Calculated properties

Sc substituting for Al in rhombohedral LaAlO3 (most stable geometry for each charge state) was studied in HSE06 (remark: rough, as the host's stress is far from linear; not checked against measurements), where its linear pressure coefficient of ε(+1/0) − E_VBM equals -5 meV/GPa and its pressure coefficient of the (+1/0) transition level relative to the conduction band, as depth below the CBM equals -4 meV/GPa. Within HSE06, N on O's site next to a vacancy of Sc in cubic Sc2O3 (Ia-3) (in its lowest form at each charge) (remark: an unsure charge correction; its two charges lie on unlike sites or axes; not checked against measurements) is found to have a linear pressure coefficient of ε(+4/+2) − E_VBM of -23 meV/GPa and a pressure coefficient of the (+4/+2) transition level relative to the conduction band, as depth below the CBM of 31 meV/GPa. Within DD-r2SCAN, Au substituting for Si in low quartz (SiO2) (most stable geometry for each charge state) (remark: depends on the cell's size; not checked against measurements) is found to have a linear pressure coefficient of ε(0/-1) − E_VBM of 86 meV/GPa and a pressure coefficient of the (0/-1) transition level relative to the conduction band, as depth below the CBM of 43 meV/GPa. Within HSE06, B on Mg's site next to Ti on Mg's site in MgO (Fm-3m) (in its lowest form at each charge) (remark: an unsure charge correction; not checked against measurements) is found to have a linear pressure coefficient of ε(+3/+2) − E_VBM of -7 meV/GPa and a pressure coefficient of the (+3/+2) transition level relative to the conduction band, as depth below the CBM of 71 meV/GPa.